First-principles data

r²SCAN gives Si solute at the (10-12)[1-210] symmetrical tilt grain boundary in hcp Ru (1 solute atom per 0.69 nm²) (remark: this method missed its lab check) a segregation energy from a substitutional site in bulk Ru (negative if bound) (most stable site) of -1.07 eV.